DFT results

DFT-r2SCAN predicts that Al-site Zn at the [1-10] symmetric tilt Σ3 (111) grain boundary in CsCl-type IrAl (segregation site: most compressed Al, boundary area per solute atom = 0.62 nm²) (remark: not checked against measurements) has a segregation energy from substitutional solution in the IrAl bulk (negative when the solute is bound) of 0.46 eV.